Calculated properties

Formula  Symmetry  Case  Theory  Remark  Result
HfO2: polar orthorhombic HfO2 with 1 La, 1 O, 1 Y and 2 H added, and 2 Hf removed, in charge state −2, structure 19bc73  -  -  Ours   (PBEsol)  -  E − E_start -1.84 eV
rhombohedral cadmium bromide CdBr2  R-3m  -  r²SCAN+D4  -  magnetization M 0.00 μB/atom
orthorhombic rubidium gallium hydride RbGaH2  Cmcm  -  HSE06 hybrid DFT  -  computed Eg^dir 1.65 eV
SrAgGe  P63/mmc  -  DFT (PBE)  -  largest site-resolved magnetic moment 0.08 μB; magnetization 0.04 T; absolute value of the spin polarization at EF 47 %; FM stabilisation energy against the most favourable competing order 9.1 meV per magnetic atom
hexagonal intermetallic DyNiZn  P-62m  (11-21) slab  r2SCAN meta-GGA  on the NiZn side of (11−21), nearest to Ni  DFT-r2SCAN energy of side-by-side CH4 dissociation products -0.22 eV
CuAl6  Cmcm  -  r2SCAN meta-GGA  -  computed band-gap energy 0.00 eV
RbSnTeCl  Pmn21  -  HSE06 hybrid DFT  -  E_form -1.15 eV/atom
tetragonal intermetallic Zr2Bi  I4/mmm  (001) slab  r²SCAN+rVV10  -  specific surface energy 1.16 J/m²
cubic lithium scandium antimonide LiScSb  F-43m  (111) slab  r2SCAN meta-GGA  perhaps lowered by a distortion  specific surface energy 0.36 J/m²
ScAl3C3  P63/mmc  -  r2SCAN meta-GGA  -  computed Eg^dir 1.72 eV
cubic actinium aluminum carbide AcAl3C3  Pm-3n  -  r2SCAN meta-GGA  -  V/N 13.7 Å³/atom
monoclinic rubidium copper sulfide RbCu3S2  C2/m  -  r2SCAN meta-GGA  -  ρ 5.06 g/cm^3; energy above the lowest-energy combination of other phases 39 meV per atom; cohesive energy 3.62 eV/atom
tetragonal Br2Cl4K2Zr  P4/mnc  -  r²SCAN+rVV10  -  E_form -2.15 eV/atom
hexagonal calcium copper cadmium phosphide Ca2CuCd2P3  P-6m2  -  r²SCAN+rVV10  -  ρ 4.53 g/cm^3; cohesive energy 3.41 eV/atom
SiC: 4H-SiC with 1 B, 2 C and 1 O added, and 1 Si removed, in charge state −1, structure a1e57e  -  -  r2SCAN meta-GGA  -  E − E_start -2.45 eV
wolframite-type ScNbO4  P2/c  -  r2SCAN meta-GGA  -  E_form -3.37 eV/atom